Computed values

When RbNa2TaSe4 [I-42m] is calculated with r2SCAN+rVV10, the formation energy is -1.20 eV per atom.

We ran r2SCAN+rVV10 on ScThI₆ [P3̄1m] and found that its formation energy is -1.39 eV per atom.

We ran r2SCAN meta-GGA on Mg₂Pd₅SnSi₂ [P4/mbm] and found that its formation energy is -0.59 eV per atom.

We ran r2SCAN meta-GGA on TaPd₄Pt [C2/m] and found that its formation energy is -0.37 eV per atom.